DFT results

When CuHf3 [Pm-3m, No. 221] is calculated with r2SCAN meta-GGA, the E_form is 0.13 eV atom⁻¹.